the orthorhombic TaNbAsP(010) surface (Imm2, No. 44) (8.5 Å film) was studied in optB88-vdW, where its near-Fermi-level density of states (DOS, window half-width ≈ 0.2 eV) equals 0.704 states/eV per atom.
Within LDA, L12 LaPd3 is found to have a near-Fermi-level density of states (DOS, window half-width ≈ 0.2 eV) of 0.250 states/eV per atom and an average electron speed at the Fermi level of 7.332 10⁵ m/s.
The (110) facet of tetragonal Nb2CrFe intermetallic (P4/mmm, No. 123) (6.5 Å film) was studied in PBEsol, where its near-Fermi-level density of states (DOS, window half-width ≈ 0.2 eV) equals 0.966 states/eV per atom, its spin polarization near the Fermi level equals -36.33 % and its largest local spin magnetic moment μ_spin equals 1.425 Bohr magnetons.
The (010) facet of orthorhombic tungsten molybdenum silicide (WMo2Si6) (Immm, No. 71) (7.8 Å film) was studied in PBEsol, where its near-Fermi-level density of states (DOS, window half-width ≈ 0.2 eV) equals 0.525 states/eV per atom.
Within LDA, rhombohedral magnesium aluminum antimonide (Mg4AlSb) (R-3m, No. 166) is found to have a near-Fermi-level density of states (DOS, window half-width ≈ 0.2 eV) of 0.190 states/eV per atom.
Within MS2, monoclinic CoPtGeSi (P2_1, No. 4) is found to have a near-Fermi-level density of states (DOS, window half-width ≈ 0.2 eV) of 0.495 states/eV per atom.
Within r2SCAN+D4, the bct indium metal(100) surface (15.4 Å film) (remark: doubtful) is found to have a near-Fermi-level density of states (DOS, window half-width ≈ 0.2 eV) of 0.360 states/eV per atom.
Within rev-vdW-DF2, the (11-20) facet of rhombohedral cobalt nickel silicide (CoNiSi4) (R-3m, No. 166) (9.4 Å film) is found to have a near-Fermi-level density of states (DOS, window half-width ≈ 0.2 eV) of 0.392 states/eV per atom.
Within PW91, the (100) facet of tetragonal strontium tin phosphide (SrSnP) (P4/nmm, No. 129) (8.6 Å film) (remark: doubtful: the k-mesh, or the interpolation on it, may be too coarse) is found to have a near-Fermi-level density of states (DOS, window half-width ≈ 0.2 eV) of 0.325 states/eV per atom.
A (010) thin film of titanium monosilicide (about 8 Å thick, with Nb for the outermost Ti) was studied in PW91, where its near-Fermi-level density of states (DOS, window half-width ≈ 0.2 eV) equals 0.787 states/eV per atom.
Within PBE+D3(BJ), the (110) facet of cubic Mg2AuCd intermetallic (Fm-3m, No. 225) (7.1 Å film) is found to have a near-Fermi-level density of states (DOS, window half-width ≈ 0.2 eV) of 0.367 states/eV per atom.
Within PBE, a nanosheet of hexagonal niobium(IV) selenide (P6_3/mmc, No. 194) (4 layers) is found to have a near-Fermi-level density of states (DOS, window half-width ≈ 0.2 eV) of 0.868 states/eV per atom.
The (11-20) surface of BaPtSb (P-6m2) (4.6 Å film) was studied in PBE, where its near-Fermi-level density of states (DOS, window half-width ≈ 0.2 eV) equals 0.933 states/eV per atom.
Within PBEsol, a (11-20) thin film of hafnium tungsten carbide (HfWC) (about 8 Å thick, with Zr for the outermost Hf) is found to have a near-Fermi-level density of states (DOS, window half-width ≈ 0.2 eV) of 0.697 states/eV per atom.
Within vdW-DF-cx, a nanosheet of monoclinic MoReS2Te2 (Cm, No. 8) (2 layers) is found to have a near-Fermi-level density of states (DOS, window half-width ≈ 0.2 eV) of 0.422 states/eV per atom.
A (0001) film of HfTi3 (about 9 Å thick) was studied in PBEsol, where its near-Fermi-level density of states (DOS, window half-width ≈ 0.2 eV) equals 1.556 states/eV per atom.
The (110) facet of tetragonal MoCrAl intermetallic (I4mm, No. 107) (8.7 Å film) was studied in PBE (remark: doubtful), where its near-Fermi-level density of states (DOS, window half-width ≈ 0.2 eV) equals 0.761 states/eV per atom.
Within RPBE, monoclinic PtPdGeSi (P2_1/m, No. 11) is found to have a near-Fermi-level density of states (DOS, window half-width ≈ 0.2 eV) of 0.254 states/eV per atom.
Within LDA, the (11-20) surface of MgTiB4 (P6/mmm) (9.0 Å film) is found to have a near-Fermi-level density of states (DOS, window half-width ≈ 0.2 eV) of 0.331 states/eV per atom.
A (100) film of MnP (about 10 Å thick, with B for the outermost P) was studied in PBEsol, where its near-Fermi-level density of states (DOS, window half-width ≈ 0.2 eV) equals 0.632 states/eV per atom, its spin polarization near the Fermi level equals -18.45 % and its largest local spin magnetic moment μ_spin equals 1.832 Bohr magnetons.
Within PBE, W2CoB2 (Immm) is found to have a near-Fermi-level density of states (DOS, window half-width ≈ 0.2 eV) of 0.478 states/eV per atom.
the omega-phase titanium(0001) surface (12.1 Å film) was studied in PBE, where its near-Fermi-level density of states (DOS, window half-width ≈ 0.2 eV) equals 1.018 states/eV per atom.
The (0001) facet of hexagonal LaAu3 intermetallic (P6_3/mmc, No. 194) (7.1 Å film) was studied in vdW-DF-cx (remark: doubtful), where its near-Fermi-level density of states (DOS, window half-width ≈ 0.2 eV) equals 0.321 states/eV per atom.
Within PBEsol, the (100) facet of tetragonal hafnium vanadium nickel silicide (HfVNiSi2) (I-4m2, No. 119) (5.6 Å film) is found to have a near-Fermi-level density of states (DOS, window half-width ≈ 0.2 eV) of 1.028 states/eV per atom.